Within SevenNet-0 (machine-learned potential), Hf10MoGe5 (C2/m) (close pair) is found to have an E(pair) − E(isolated defects) of -0.046 eV.
Within r2SCAN, Mg3Nb2O7F (Cm) (far pair) (remark: doubtful: it includes the strain energy of another functional's geometry) is found to have an E(pair) − E(isolated defects) of -0.015 eV.
Within HISS, Mg3Ti5BiO15 (P1) (far pair) (remark: doubtful: it includes the strain energy of another functional's geometry) is found to have an E(pair) − E(isolated defects) of -1.030 eV.
Within r2SCAN, Ru8PbB9 (Cc) (middle pair) (remark: doubtful: the cell, or its vacuum, may be too small for this result) is found to have an E(pair) − E(isolated defects) of 0.140 eV.
Hg2B23P10As10Sb5 (P1) (middle pair) was studied in r2SCAN (remark: doubtful: the reference from which the result counts may be unsound), where its E(pair) − E(isolated defects) equals -0.809 eV.
Within LDA, La3Zn8GaIn3 (P1) (far pair) (remark: doubtful: it includes the strain energy of another functional's geometry) is found to have an E(pair) − E(isolated defects) of 0.004 eV.
SrMo6PS7 (P1) (middle pair) was studied in PBEsol (remark: doubtful: the cell, or its vacuum, may be too small for this result), where its E(pair) − E(isolated defects) equals -0.829 eV.
Ir8Al7Co (I4/mmm) (close pair) was studied in PBEsol (remark: doubtful), where its E(pair) − E(isolated defects) equals 0.201 eV.
Cd4Zn3SeS6 (C2) (far pair) was studied in r2SCAN+SOC (remark: doubtful: it includes the strain energy of another functional's geometry), where its E(pair) − E(isolated defects) equals -0.017 eV.
Ga6Al15Si2P19 (Cm) (close pair) was studied in r2SCAN, where its E(pair) − E(isolated defects) equals -0.730 eV.
Li3Ta3O8N (P1) (far pair) was studied in r2SCAN+D3(BJ)-ATM (remark: doubtful: the reference from which the result counts may be unsound), where its E(pair) − E(isolated defects) equals -0.013 eV.
K4Sc2In2PO7 (P1) (middle pair) was studied in PBEsol, where its E(pair) − E(isolated defects) equals -2.649 eV.
Ti7VMo4Co4 (Fd-3m) (far pair) was studied in PET-OMAD-S (machine-learned potential), where its E(pair) − E(isolated defects) equals 0.142 eV.
PtAu5Zn2 (R-3m) (far pair) was studied in HSEsol (remark: doubtful: it includes the strain energy of another functional's geometry), where its E(pair) − E(isolated defects) equals -0.225 eV.
Within MACE-MPA-0 (machine-learned potential), Ba3Mn3Zn3Se8S (Cm) (far pair) (remark: not the ground state) is found to have an E(pair) − E(isolated defects) of -0.096 eV.
Within OFR2, Ti5NbNi6Ag3 (Cm) (far pair) (remark: doubtful: it includes the strain energy of another functional's geometry) is found to have an E(pair) − E(isolated defects) of -0.003 eV.
Li6Nb2PO6 (P1) (far pair) was studied in r2SCAN (remark: doubtful: the reference from which the result counts may be unsound), where its E(pair) − E(isolated defects) equals -0.019 eV.
Within MACE-MPA-0 (machine-learned potential), CdIn7P4As3Sb (P1) (middle pair) (remark: doubtful: the cells may differ in a second way, such as a distortion that only some of them made, so their differences needn't come from the stated change) is found to have an E(pair) − E(isolated defects) of 0.323 eV.
Al25Te2P27 (R3m) (far pair) was studied in SevenNet-l3i5 (machine-learned potential), where its E(pair) − E(isolated defects) equals 0.073 eV.
Within HSE06, Ti17Sn (Pmmm) (middle pair) (remark: doubtful: it includes the strain energy of another functional's geometry) is found to have an E(pair) − E(isolated defects) of 0.016 eV.
Within r2SCAN, In8BiAs9 (Cm) (middle pair) is found to have an E(pair) − E(isolated defects) of -0.059 eV.
Within OFR2, NbNi17 (P-6m2) (far pair) (remark: doubtful: it includes the strain energy of another functional's geometry) is found to have an E(pair) − E(isolated defects) of -0.315 eV.
Au6Ag15Zn10Ni2 (P1) (far pair) was studied in PET-OMAD-S (machine-learned potential), where its E(pair) − E(isolated defects) equals -0.025 eV.
Rb5RaK4Cu2Sb4 (Cm) (close pair) was studied in r2SCAN (remark: doubtful: it includes the strain energy of another functional's geometry), where its E(pair) − E(isolated defects) equals -0.046 eV.
Ta2W4PS9Se2 (P1) (close pair) was studied in MACE-MPA-0 (machine-learned potential) (remark: doubtful: it includes the strain energy of another functional's geometry), where its E(pair) − E(isolated defects) equals -0.093 eV.
Within LDA, Ge7SbSi16 (Pm) (middle pair) (remark: doubtful: it includes the strain energy of another functional's geometry) is found to have an E(pair) − E(isolated defects) of 0.192 eV.
Within SevenNet-l3i5 (machine-learned potential), Pb6SbSnS8 (P1) (middle pair) is found to have an E(pair) − E(isolated defects) of 0.002 eV.
Within HSE12s, Mo3ScCo8 (C2) (far pair) (remark: doubtful: it includes the strain energy of another functional's geometry) is found to have an E(pair) − E(isolated defects) of -48.35 eV.
Ca4LaY3Te7S (C2/m) (middle pair) was studied in mBEEF (remark: doubtful: it includes the strain energy of another functional's geometry), where its E(pair) − E(isolated defects) equals 0.192 eV.
ordered Zn0.9375Cd0.0625S0.625Te0.375 (P3m1) (middle pair) was studied in LDA (remark: doubtful: it includes the strain energy of another functional's geometry), where its E(pair) − E(isolated defects) equals -0.042 eV.
Within HSE06, InSn5O3F3Br3 (P1) (close pair) (remark: doubtful: it includes the strain energy of another functional's geometry) is found to have an E(pair) − E(isolated defects) of -0.779 eV.
HfNb5Mn4Ru2 (Imm2) (middle pair) was studied in PET-OMat-S (machine-learned potential), where its E(pair) − E(isolated defects) equals -0.282 eV.